Within PBEsol, SrMgTiPt2 (space group I-4m2) is found to have a density of states within about 0.2 eV of the Fermi level of 0.908 states/eV per atom, a shear modulus (Hill average) of 28.60 GPa, a Young's modulus (Hill average) of 78.00 GPa, an elastic constant C11 of 120.7 GPa, an elastic constant C12 of 74.76 GPa and an elastic constant C13 of 81.61 GPa.

A (001)-cut slab of Ti2HfSb (slab thickness of about 8 Å, surface indexed in the ordered cell) was studied in r²SCAN, where its density of states within about 0.2 eV of the Fermi level equals 1.199 states/eV per atom.

Within r²SCAN, Pd4SrSi2(001) (space group P4_2/mnm, No. 136) (9.4-Å-thick slab) (remark: doubtful) is found to have a density of states within about 0.2 eV of the Fermi level of 0.602 states/eV per atom.

Within vdW-DF2, AgTi2Zr3(101) (space group P4/mmm, No. 123) (11.9-Å-thick slab) is found to have a density of states within about 0.2 eV of the Fermi level of 1.214 states/eV per atom.

Within HSE06, Ga2Pd6Sc(010) (space group C2/m, No. 12) (6.7-Å-thick slab) is found to have a density of states within about 0.2 eV of the Fermi level of 0.315 states/eV per atom.

A (100)-cut slab of dititanium carbide (approximately 10 Å thick) was studied in r²SCAN, where its density of states within about 0.2 eV of the Fermi level equals 0.871 states/eV per atom.

Ga2NiRuLa(100) (space group P4/nmm, No. 129) (6.5-Å-thick slab) was studied in PBEsol (remark: doubtful), where its density of states within about 0.2 eV of the Fermi level equals 0.596 states/eV per atom.

Within PBEsol, the (10-10) surface of ScRh4Ga3 (space group R-3m) (5.0 Å film) is found to have a density of states within about 0.2 eV of the Fermi level of 0.618 states/eV per atom.

Within PBEsol, elemental rubidium(001) (space group I4/mmm, No. 139) (16.0-Å-thick slab) (remark: doubtful) is found to have a density of states within about 0.2 eV of the Fermi level of 1.050 states/eV per atom.

Within PBEsol+SOC, FeMn (space group P-6m2, No. 187) is found to have a density of states within about 0.2 eV of the Fermi level of 1.165 states/eV per atom.

Zn2Rh5Ti(100) (space group I4/mmm, No. 139) (7.8-Å-thick slab) was studied in PBEsol, where its density of states within about 0.2 eV of the Fermi level equals 0.809 states/eV per atom.

Within HSE06, the (100) surface of Au5Cu4Ga2 (space group C2/m) (8.6 Å film) is found to have a density of states within about 0.2 eV of the Fermi level of 0.242 states/eV per atom.

Within PBEsol, NiCoLaP2(100) (space group I-4m2, No. 119) (5.7-Å-thick slab) is found to have a density of states within about 0.2 eV of the Fermi level of 0.647 states/eV per atom.

Within HSEsol, ZnMg2Ba3(110) (space group P4/mmm, No. 123) (11.6-Å-thick slab) (remark: doubtful) is found to have a density of states within about 0.2 eV of the Fermi level of 0.957 states/eV per atom.

The (101) surface of Ta5VMo4 (space group P4/mmm) (9.4 Å film) was studied in PBEsol, where its density of states within about 0.2 eV of the Fermi level equals 1.037 states/eV per atom.

ZnNi3Sc2(10-10) (space group P6_3/mmc, No. 194) (4.3-Å-thick slab) was studied in r2SCAN+rVV10, where its density of states within about 0.2 eV of the Fermi level equals 0.683 states/eV per atom.

Within PBEsol, Al2PdFe(110) (space group P4/mmm, No. 123) (4.1-Å-thick slab) is found to have a density of states within about 0.2 eV of the Fermi level of 0.606 states/eV per atom, a spin polarisation near the Fermi level of 1.73 % and a largest spin moment on one atom of 2.295 μB.

Within HISS, Ni6Ti7(10-11) (space group R-3m, No. 166) (12.3-Å-thick slab) is found to have a density of states within about 0.2 eV of the Fermi level of 0.708 states/eV per atom.

Within PBEsol, Mg3Ba(110) (space group Fm-3m, No. 225) (11.0-Å-thick slab) is found to have a density of states within about 0.2 eV of the Fermi level of 0.898 states/eV per atom.

SnNiCuAg (space group Ama2, No. 40) was studied in WC, where its density of states within about 0.2 eV of the Fermi level equals 0.403 states/eV per atom.

Within HISS+SOC, HfTa3Si2 (space group Fmm2) is found to have a density of states within about 0.2 eV of the Fermi level of 0.397 states/eV per atom.

A (110)-cut slab of ZnRhRuTi (approximately 8 Å thick) was studied in HSE06, where its density of states within about 0.2 eV of the Fermi level equals 0.392 states/eV per atom.

The (10-10) surface of PtPd3Te8 (space group P-3m1) (10.5 Å film) was studied in TM, where its density of states within about 0.2 eV of the Fermi level equals 0.372 states/eV per atom.

AgPt4(001) (space group C2/m, No. 12) (12.0-Å-thick slab) was studied in r²SCAN, where its density of states within about 0.2 eV of the Fermi level equals 1.371 states/eV per atom.

Within r²SCAN, a (11-20)-cut slab of Au4LaBa (slab thickness of about 7 Å, surface indexed in the ordered cell) (remark: doubtful) is found to have a density of states within about 0.2 eV of the Fermi level of 0.517 states/eV per atom.

The (0001) surface of Mg2RuIn (space group P63/mmc) (16.7 Å film) was studied in LDA, where its density of states within about 0.2 eV of the Fermi level equals 0.589 states/eV per atom.

Within SG4, RhMo2V3(110) (space group P4/mmm, No. 123) (4.3-Å-thick slab) is found to have a density of states within about 0.2 eV of the Fermi level of 1.388 states/eV per atom.

Within HSE06, Sc2N(11-20) (space group R-3m, No. 166) (6.4-Å-thick slab) is found to have a density of states within about 0.2 eV of the Fermi level of 0.820 states/eV per atom.

Ga4Cr2Sc(101) (space group I4/mmm, No. 139) (11.8-Å-thick slab) was studied in PBEsol (remark: doubtful), where its density of states within about 0.2 eV of the Fermi level equals 0.585 states/eV per atom and its largest spin moment on one atom equals 1.010 μB.

Within r2SCAN+SOC, YCuSi (space group P-6m2) is found to have a density of states within about 0.2 eV of the Fermi level of 0.508 states/eV per atom and a mean Fermi velocity of 4.733 10⁵ m/s.

Within r²SCAN, Sn2IrLa6 (space group P-62m, No. 189) is found to have a density of states within about 0.2 eV of the Fermi level of 1.286 states/eV per atom.

Within PBEsol, AlWO4(010) (space group P2_1/c, No. 14) (6.8-Å-thick slab) is found to have a density of states within about 0.2 eV of the Fermi level of 0.408 states/eV per atom.